Simulation summary

| compound | space group | system | functional | remark | f<sub>res</sub>,min from the phonon scattering phase shifts, sharp or broad resonance [THz] |
|---|---|---|---|---|---|
| 3C-silicon carbide | F-43m, #216 | Pt-on-C substitution (PtC), charge state q = 0 | HSE06 (partly with r2SCAN force constants) + T-matrix | not checked against measurements; from a small supercell, whose images affect the defect strongly | 3.2 |
| zinc-blende Ge<sub>0.5</sub>Si<sub>0.5</sub> | - | interstitial Cr atom (Cr<sub>i</sub>), ordered model, q = +1, spin moment 5 μ<sub>B</sub> | PBEsol (partly with r2SCAN force constants) + T-matrix | not checked against measurements; leaves out scattering by the defect's spin or reorientation; the real, disordered material conducts heat much less well | 4.4 |